Calculated properties

formula; symmetry; method; result
YRhPdZn; F-43m, no. 216; r2SCAN meta-GGA; "permittivity at 633 nm (ε1) -6.2; permittivity at 633 nm (ε2) 17"
Tl2ReOCl5; I4mm, no. 107; r2SCAN+rVV10; "mean Bader charge (Tl) 0.79 e; mean Bader charge (Re) 2.09 e; mean Bader charge (O) -0.77 e; mean Bader charge (Cl) -0.58 e"
TaO(AsO4); P4/n, no. 85; r2SCAN meta-GGA; "bulk over shear modulus 1.14; longitudinal sound speed 5.05 km/s; transverse sound speed 3.21 km/s; mean sound speed 3.53 km/s; Debye temperature 454 K; minimum lattice thermal conductivity 1.2 W/(m K)"
BaSr2In9; R-3m, no. 166; r2SCAN meta-GGA; "states at the Fermi level per eV per atom of its element (Ba 5d) 0.59; states at the Fermi level per eV per atom of its element (Sr 4d) 0.45; states at the Fermi level per eV per atom of its element (In 5s) 0.11; states at the Fermi level per eV per atom of its element (In 5p) 0.37"
La8FeAg2; C2/m, no. 12; r2SCAN meta-GGA; net moment 0.00 μB/atom
Hg3SiSe2F6; P-3m1, no. 164; r2SCAN+rVV10 shifted to the HSE06 gap; "onset of direct absorption at 1 per μm 4.26 eV; computed onset above band gap 0.38 eV; onset of direct absorption at 10 per μm 4.37 eV; direct absorption at 589 nm 0.00 per μm; efficiency of an ideal solar cell 0.5 μm thick by direct absorption 0.0 %"
La3Rh2; P-3m1, no. 164; r2SCAN meta-GGA; resistivity times mean free path along worst axis 22.1 ×10⁻¹⁶ Ω m²
La10S19; P42/n, no. 86; r2SCAN meta-GGA; hole mass (in the ab plane) 1.4 m_e